r²SCAN run on Hf₃Co₂Au₃ (P-62m) finished: lattice parameter along the a axis = 6.970 Å, c-axis length = 3.191 Å
PBEsol run on TaNi₃ (0001) surface (R-3m), 12.8 Å thick layer finished: WF = 5.07 eV
HSE06 run on Ti4PdS8 (F-43m), neutral Pd vacancy, 52-atom cell, from the pure elements (remark: doubtful: it includes the strain energy of another functional's geometry) finished: defect formation enthalpy ΔHf = 0.12 eV
r²SCAN run on Nb2MoRu (P4/mmm), neutral Mo vacancy, 32-atom cell, from the pure elements finished: defect formation enthalpy ΔHf = 2.31 eV
r²SCAN run on GdAgCu4 (F-43m), neutral Ag-on-Cu antisite, 24-atom cell, from the pure elements finished: defect formation enthalpy ΔHf = 0.32 eV
HSE06 run on Ge₂As₂Te₅ (P-3m1) finished: calculated largest spacing between adjacent energy levels near the Fermi level = 0.497 eV, calculated E_gap (HOMO-LUMO) = 0.497 eV
r²SCAN run on Pd₄Cu₃In₂ (C2/m) finished: lattice parameter along the a axis = 8.254 Å, b lattice parameter = 4.068 Å, c-axis length = 8.197 Å
PBEsol run on InGaBi2 (C2/m), (110) surface, 12.8 Å film finished: surface energy σ = 0.46 J/m²
r²SCAN run on In₂Al₄P₅As (P3m1), neutral vacancy on the P sublattice (site 5 of 5), simulation box of 48 atoms finished: mean radial displacement of the defect's first coordination shell (positive outward) = -0.149 Å, largest displacement of a host atom = 0.326 Å
optB88-vdW run on NaPbIrH6 (F-43m) (remark: doubtful) finished: hole effective mass mh* harmonically averaged over directions = 2.181 mₑ
r²SCAN run on Co3Ni5 (Cmmm), Fe substituting for Ni (site 3 of 3), 1 in 20 finished: N(E) within ~0.4 eV of EF = 0.916 states/eV per atom, spin polarisation near the Fermi level = -70.41 %, total spin magnetic moment of the cell = 39.1 μ_B, highest spin moment of any atom = 3.015 μ_B
r²SCAN+D3(BJ) run on HfTi₄MoN₆ (C2/m), neutral O interstitial defect, simulation box of 36 atoms finished: N(E) within ~0.4 eV of EF = 0.356 states/eV per atom
SOGGA11 run on MgCd3Te4 (Pmm2), Ga substituting for Cd (site 1 of 2), 1 in 12 (remark: doubtful: the moment doesn't fit the electron count, so bands are partly filled on this k-mesh) finished: calculated largest spacing between adjacent energy levels near the Fermi level = 1.636 eV, calculated E_gap (HOMO-LUMO) = 0.000 eV
LDA run on AlB₂As₃ (100) surface (I-4m2), 5.3 Å thick layer (remark: doubtful: it includes the strain energy of another functional's geometry) finished: surface energy σ = 1.20 J/m²
r²SCAN run on rock-salt LuS (Fm-3m) finished: isotropic Poisson ratio (VRH) = 0.305, longitudinal wave speed cL in a polycrystal = 4.463 km/s, polycrystalline transverse sound velocity = 2.363 km/s, Debye temperature from elastic constants = 293.3 K
r²SCAN+rVV10 run on Ti₂WMoTe₈ (Pmm2), neutral vacancy on the Te sublattice (next to 1 Mo and 2 Ti), 24-atom supercell, referenced to the pure elements finished: defect formation enthalpy ΔHf = 1.62 eV
SOGGA run on NbAu4 (I4/mmm) finished: N(E) within ~0.2 eV of EF = 0.508 states/eV per atom
PBEsol run on SrAg₆Sn₂ (P4/mmm), substitutional Cu on the Ag site (14-fold site), 1-in-24 replacement finished: N(E) within ~0.4 eV of EF = 0.300 states/eV per atom
r²SCAN+D3(BJ) run on HgIrCl₆ (C2) finished: total magnetic moment per atom = 0.12 μ_B/atom
r²SCAN+SOC run on MgLa₂Cu₃Zn₄ (P-4m2) finished: N(E) within ~0.4 eV of EF = 0.687 states/eV per atom
r²SCAN run on TiWMoAl₉ (Fmm2), neutral vacancy on the Al sublattice (next to 8 Al, 1 Mo, 1 Ti and 2 W), simulation box of 36 atoms finished: mean radial displacement of the defect's first coordination shell (positive outward) = -0.028 Å, largest displacement of a host atom = 0.080 Å
HSE06 run on Mn₂Ga₂Ge (10-10) surface (P-3m1), 7.1 Å thick layer (remark: doubtful) finished: WF = 4.27 eV
r²SCAN run on iron trigallide (FeGa₃) (P4₂/mnm), substitutional Pt on the Ga site (3-fold site), doped with 4.17% platinum (remark: doubtful) finished: calculated E_gap (HOMO-LUMO) = 0.000 eV
N12-SX run on CsHSe (P21/m), (100) surface, 9.5 Å film finished: calculated band gap Eg = 3.42 eV
HISS run on ScAsTe (010) surface (Pnma), 7.8 Å thick layer finished: calculated band gap Eg = 1.00 eV
PBEsol run on B19 MoRh (001) surface (Pmma), 4.8 Å thick layer finished: N(E) within ~0.2 eV of EF = 1.241 states/eV per atom
BEEF-vdW run on Sc₄Ir₂In (R-3m), substitutional Pt on the Ir site, 1-in-8 replacement (remark: doubtful: it includes the strain energy of another functional's geometry) finished: substitutional energy = -0.41 eV
LDA run on HfZr₄Se₇Te₃ (P3m1) finished: formation enthalpy = -1.22 eV atom⁻¹
MS-B86bl run on platinum monoboride (PtB) (P-3m1), (10-10) facet, 15.9 Å thick layer (remark: doubtful: it includes the strain energy of another functional's geometry) finished: surface energy σ = 1.60 J/m²
r²SCAN run on Cu₃Al₄ (11-20) surface (R3m), 6.8 Å thick layer finished: mean NN distance = 2.526 Å, separation of the film's two opposite outermost atomic planes = 5.630 Å, min. internuclear distance = 2.432 Å
r²SCAN+rVV10 run on Rh5Co (P-3m1), (10-10) surface, 4.6 Å film finished: WF = 4.88 eV
HISS run on scandium monogermanide (ScGe) (I4₁/amd), (101) facet, 7.6 Å thick layer finished: WF = 2.73 eV